| Crystal | Space group | Method | Remark | Result |
|---|---|---|---|---|
| BaIrRhCu | R3m | r2SCAN | without LO-TO splitting | highest phonon wavenumber at q = 0 (without LO–TO splitting) 221 cm^-1 |
| V3B4 | Immm | r2SCAN | - | average DOS within approximately ±0.2 eV of the Fermi level 0.383 states/eV per atom |